DFT results

lone N2 molecule on free-standing 2D h-BN with a tetravacancy of one N and its three neighbours, the pore rim of 6 atoms each carrying one H, at the top of the permeation barrier; HSE06-D3(BJ) on r²SCAN+rVV10 geometries; calculated occupied–unoccupied gap at the Brillouin-zone centre (74-atom periodic sheet) 4.39 eV
one Ne atom on free-standing monolayer h-BN with a 16-atom hole (four rings, fused as in pyrene) whose 10 rim atoms each carry one H, the relaxed defect's two sides differ, and one is called the upper, in its physisorption well on the way in from above; HSE06-D3(BJ) on r²SCAN+rVV10 geometries; calculated occupied–unoccupied gap at the Brillouin-zone centre (122-atom periodic sheet) 5.78 eV